PET-OMAD-S (machine-learned potential) run on Cs2CaCdSb2 (P-4m2) finished: formation energy from the elements = -0.66 eV per atom
PET-MAD-S 1.6 (machine-learned potential) run on ordered Sc₀.₂In₀.₈N (I4̄m2) finished: formation energy from the elements = -0.46 eV per atom
LAK run on InNiPdMg (F4̄3m) finished: formation energy from the elements = -0.34 eV per atom
r²SCAN+SOC run on InSnAu₂Sb (P3m1) finished: formation energy from the elements = -0.07 eV per atom